Calculated properties

RPBE on r2SCAN geometries predicts that Be_C in hexagonal MoC (P-6m2) (chemical potentials bounded by the elemental phases or spontaneous vacancy formation, competing compounds not considered) (remark: not checked against measurements) has a solution energy of Be under Mo-rich conditions, relative to bulk Be of 2.56 eV and a solution energy of Be under C-rich conditions, relative to bulk Be of 2.93 eV.

RPBE on r2SCAN geometries predicts that Au on Nb's site in NbAl3 (I4/mmm) (rich limits set by the pure elements or spontaneous vacancies, ignoring other compounds) (remark: not checked against measurements) has a solution energy of Au under Nb-rich conditions, relative to bulk Au of 1.83 eV and a solution energy of Au under Al-rich conditions, relative to bulk Au of 0.15 eV.

PBEsol on r2SCAN geometries predicts that Al-site Bi in Al₃Ni₂ (#164) (most stable of the symmetry-inequivalent sites) (remark: not checked against measurements) has a heat of solution of bismuth (references: bulk Bi and bulk Al) of 1.80 eV.

r2SCAN+rVV10 on r2SCAN geometries predicts that a single interstitial Ir atom in a-La₂Hf₂O₇ (charge state q = +1, electron chemical potential at midgap, average over the cells' most stable sites) (remark: not checked against measurements; a learned potential made the glass) has a solution energy referenced to bulk Ir of 2.50 eV and a solution energy relative to a free Ir atom of -5.08 eV.

RPBE on r2SCAN geometries gives Fe_Ta in hexagonal TaN (P-6m2) (remark: not checked against measurements) a heat of solution of iron (references: bulk Fe and bulk Ta) of 2.48 eV.

optB86b-vdW on r2SCAN geometries gives Y_Pt in cubic PtAl₂ (Fm-3m) (remark: not checked against measurements) a heat of solution of yttrium (references: bulk Y and bulk Pt) of 3.31 eV.

PBE0-D3(BJ) on r2SCAN+rVV10 geometries gives one triplet O2 molecule in amorphous La2Si2O7 (at one cell's lowest site, centred 2.32 Å from the nearest atom of the undisturbed glass, closest contact O to O 2.76 Å) (remark: not checked against measurements; a learned potential made the glass; bonds of the glass change; the search can miss sites where the gas takes an electron or reacts) an E(host + dissolved gas) − E(host) − E(free gas) of 0.42 eV.

RPBE on r2SCAN geometries gives Hf on W's site in WSi2 (I4/mmm) (rich limits set by the pure elements or spontaneous vacancies, ignoring other compounds) (remark: not checked against measurements; may not be converged with the cell's size) a solution energy of Hf under W-rich conditions, relative to bulk Hf of 0.39 eV and a solution energy of Hf under Si-rich conditions, relative to bulk Hf of -0.52 eV.

RPBE on r2SCAN geometries predicts that Li_Ta in tetragonal Ta₄N₅ (I4/m) (remark: not checked against measurements) has a heat of solution of lithium (references: bulk Li and bulk Ta) of 0.06 eV.

RPBE on r2SCAN geometries predicts that Ag substituting for N in VN (#187) (element-rich limits at μi = μi(pure element) or where a vacancy formation energy reaches zero, other compounds neglected) (remark: not checked against measurements) has a solution energy of Ag under V-rich conditions, relative to bulk Ag of 9.05 eV and a solution energy of Ag under N-rich conditions, relative to bulk Ag of 11.00 eV.

RPBE on rescaled r2SCAN geometries gives phosphorus trapped by the molybdenum vacancy in cubic Mo₃Si (Pm-3n) (vacancy creation plus P insertion beside 6 Mo and 3 Si, PH₃ dissociating to supply P and give off H₂, removed Mo at the pure element's chemical potential) (remark: not checked against measurements) a solution energy without ZPE correction of 1.36 eV and a dissolution energy with r2SCAN zero-point correction of 1.18 eV.

DD-PBE0 on r2SCAN geometries gives an Y-atom interstitial in amorphous SiCN:H film material with hydrogen concentration of 21 at.% (charge state q = +1, electron chemical potential at midgap, average over the cells' most stable sites) (remark: not checked against measurements; the glass is a bond-switching model; the guest binds to a flaw of the glass in some cells; the glass settled further in some cells) a solution energy relative to a free Y atom of -6.09 eV.

PBE0-D3(BJ) on r2SCAN+rVV10 geometries predicts that one He atom in amorphous Y2O3 (at one cell's lowest site, centred 2.43 Å from the nearest atom of the undisturbed glass, closest contact He to Y 2.46 Å) (remark: not checked against measurements; a learned potential made the glass) has an E(host + dissolved gas) − E(host) − E(free gas) of 0.14 eV.

r²SCAN gives In on N's site in Ta2N (P-31m) (the lowest of the inequivalent sites, rich limits set by the pure elements or spontaneous vacancies, ignoring other compounds) (remark: not checked against measurements) a solution energy of In under Ta-rich conditions, relative to bulk In of 7.36 eV and a solution energy of In under N-rich conditions, relative to bulk In of 10.44 eV.

r²SCAN predicts that Oᵢ in cubic WN (Pm-3m) (most stable site, O replaces N and kicks it off its lattice site, O bonded to 4 W, displaced N off-lattice, O referenced to O₂ gas) (remark: not checked against measurements; the lowest interstitial has a host atom off its site, which may take a high barrier to reach; in the undisturbed crystal it would dissolve less, bind to vacancies much more strongly and perhaps move faster) has a solution energy without ZPE correction of -2.15 eV and a solution energy E_sol including zero-point energy of -2.11 eV.

r2SCAN+rVV10 on rescaled r2SCAN geometries gives one hydrogen atom captured by a single vacancy in tetragonal Ta (P4₂/mnm) (ground-state Ta vacancy site, 4 Ta around H, vacancy formation counted, H reference gas-phase H₂) (remark: not checked against measurements) a solution energy without ZPE correction of 2.38 eV and a dissolution energy with r2SCAN zero-point correction of 2.41 eV.

r²SCAN gives Cr on Si's site in Ti5Si3 (P63/mcm) (remark: not checked against measurements) a heat of solution of chromium (references: bulk Cr and bulk Si) of 3.24 eV.

r²SCAN gives a single interstitial La atom in a-Ti₄₇N₃₃O₂₀ (inserted into the largest voids, then relaxed, average over sites) (remark: not checked against measurements; a learned potential made the glass; the glass settled further at some sites) a solution energy referenced to bulk La of -1.08 eV.

optB86b-vdW on r2SCAN geometries gives Os_Pd in hexagonal Pd₂Si (P-62m) (most stable of the symmetry-inequivalent sites) (remark: not checked against measurements) a heat of solution of osmium (references: bulk Os and bulk Pd) of 1.55 eV.

RPBE on r2SCAN geometries gives Mgᵢ in hexagonal HfB₂ (P6/mmm) (remark: not checked against measurements; may not be converged with the cell's size; it pushes an atom of B off its site) a solution energy of Mg relative to bulk Mg of 10.89 eV.

r²SCAN gives an extra Li atom in amorphous W4N (relaxed from the largest voids, mean over sites) (remark: not checked against measurements; a learned potential made the glass) a solution energy referenced to bulk Li of 0.17 eV.

RPBE on r2SCAN geometries gives Pd_W in trigonal W₂C (P-31m) (chemical potentials bounded by the elemental phases or spontaneous vacancy formation, competing compounds not considered) (remark: not checked against measurements) a solution energy of Pd under W-rich conditions, relative to bulk Pd of 1.08 eV and a solution energy of Pd under C-rich conditions, relative to bulk Pd of 1.02 eV.

PBEsol on r2SCAN geometries predicts that Au_Si in hexagonal NbSi₂ (P6₂22) (remark: not checked against measurements) has a heat of solution of gold (references: bulk Au and bulk Si) of 1.75 eV.

PBEsol on rescaled r2SCAN geometries gives fluorine trapped by the carbon vacancy in cubic TiC (Fm-3m) (vacancy creation plus F insertion beside 6 Ti, HF dissociating to supply F and give off H₂, removed C at the pure element's chemical potential) (remark: not checked against measurements) a solution energy without ZPE correction of -0.60 eV and a dissolution energy with r2SCAN zero-point correction of -0.66 eV.

r2SCAN+rVV10 on rescaled r2SCAN geometries predicts that nitrogen trapped by the oxygen vacancy in tetragonal RuO₂ (P4₂/mnm) (vacancy creation plus N insertion beside 3 Ru, NH₃ dissociating to supply N and give off H₂, removed O at the pure element's chemical potential) (remark: not checked against measurements; run without spin, though r2SCAN would give the crystal moments) has a solution energy without ZPE correction of 3.46 eV and a dissolution energy with r2SCAN zero-point correction of 3.04 eV.

r2SCAN+rVV10 on rescaled r2SCAN geometries gives Cl trapped at a vacancy of Si in RhSi (Pnma) (Cl next to 6 Rh and 2 Si, including the vacancy's formation, Cl taken from HCl with release of H2, removed Si referred to the pure element) (remark: not checked against measurements) a solution energy without ZPE correction of 3.80 eV and a dissolution energy with r2SCAN zero-point correction of 3.79 eV.

r²SCAN gives a single interstitial Ti atom in a-HfO₂ (net charge 0, mean of per-cell minimum-energy sites) (remark: not checked against measurements; a learned potential made the glass; an electronic state is unsure; the glass settled further in some cells) a solution energy referenced to bulk Ti of 0.59 eV and a solution energy relative to a free Ti atom of -4.06 eV.

PBEsol on r2SCAN geometries predicts that Sc_Mo in cubic Mo₃Al (Pm-3n) (chemical potentials bounded by the elemental phases or spontaneous vacancy formation, competing compounds not considered) (remark: not checked against measurements) has a solution energy of Sc under Mo-rich conditions, relative to bulk Sc of 0.49 eV and a solution energy of Sc under Al-rich conditions, relative to bulk Sc of 0.17 eV.

rev-vdW-DF2 on r2SCAN+rVV10 geometries gives one NH3 molecule in glassy GeS₂ (at the minimum-energy site of one simulation cell, centre 1.3 Å from the closest atom of the guest-free glass, closest contact N···Ge = 1.98 Å) (remark: not checked against measurements; a learned potential made the glass) an E(host + dissolved gas) − E(host) − E(free gas) of -0.98 eV.

optB86b-vdW on r2SCAN geometries gives Mo_Ir in orthorhombic IrSi (Pnma) (chemical potentials bounded by the elemental phases or spontaneous vacancy formation, competing compounds not considered) (remark: not checked against measurements) a solution energy of Mo under Ir-rich conditions, relative to bulk Mo of 1.31 eV and a solution energy of Mo under Si-rich conditions, relative to bulk Mo of 0.01 eV.

PBEsol on r2SCAN geometries predicts that La_Ta in trigonal Ta₂C (P-3m1) (remark: not checked against measurements) has a heat of solution of lanthanum (references: bulk La and bulk Ta) of 4.43 eV.

PBEsol on rescaled r2SCAN geometries predicts that Pᵢ in tetragonal TiAl₃ (I4/mmm) (ground-state configuration, 5 Al and 4 Ti around P, matrix Al forced out of lattice positions, P supplied by PH₃ with loss of H₂) (remark: not checked against measurements) has a solution energy without ZPE correction of 1.30 eV and a dissolution energy with r2SCAN zero-point correction of 1.12 eV.